When gaseous NiBr (name: nickel monobromide) is calculated with ωB97M-V//ωB97X-D3(BJ) (remark: a ground state's spin is unsure), the Ni(4s) character of the attached electron's orbital at the anion's equilibrium geometry is 69 %, the Br(4p) character of the attached electron's orbital at the anion's equilibrium geometry is 12 %, the excess-electron orbital weight outside the occupied free-atom shells (relaxed anion) is 15 % and the rms radius of the added electron's orbital at the anion equilibrium geometry is 2.2 angstrom.